First-principles data

Q: What does r²SCAN and r²SCAN+rVV10 give for Ag₂CdSiTe₂Se₂ (space group C2, #5)?
A: The largest component of the Pockels tensor is 8.23 pm/V, the maximum n³r is 201 pm/V and the maximum n³r/ε with ε along the applied field is 18.1 pm/V.

Task: estimate the r²SCAN result for La₂GeMoO₈ (space group I4̄, #82).
Answer: largest component of the Pockels tensor 4.03 pm/V, maximum n³r 35.6 pm/V and maximum n³r/ε with ε along the applied field 2.16 pm/V